1. MgCrPaO₆ in No. 5: r²SCAN hole mass mh at 15 degrees from [101] 2.0 m₀, hole effective mass along the b axis 3.8 m₀, hole mass mh at 13 degrees from [10−1] 10 m₀
2. NaAg₂InBr₆ in No. 146: r2SCAN+rVV10 basal-plane hole effective mass 2.5 m₀, mh* (∥ c) 1.9 m₀
3. NaAuSe₂ in No. 14: r²SCAN hole effective mass along the b axis 1.1 m₀, hole mass mh at 4 degrees from [101] 2.0 m₀, hole mass mh at 2 degrees from [10−1] 4.0 m₀
4. C₃H₁₀N₂TeZn in No. 57: r2SCAN+rVV10 mh* (∥ c) 1.1 m₀, hole effective mass along the b axis 6.6 m₀, a-axis hole effective mass 18 m₀
5. Ca₃In₂NpN₆ in No. 12: r²SCAN hole mass mh at 8 degrees from [10−1] 3.8 m₀, hole mass mh at 6 degrees from [101] 8.7 m₀, hole effective mass along the b axis 8.9 m₀
6. CuReF6 in Cc: r²SCAN valence-band hole effective mass at an angle of 19° to c 4.8 m₀, hole effective mass along the b axis 6.2 m₀, hole mass 19° off the bc-plane normal 9.2 m₀
7. Cs₂MgSnS₄ in No. 82: r2SCAN+rVV10 basal-plane hole effective mass 3.0 m₀, mh* (∥ c) 3.0 m₀
8. Ra₂NiPoO₆ in No. 166: r2SCAN+U basal-plane hole effective mass 1.5 m₀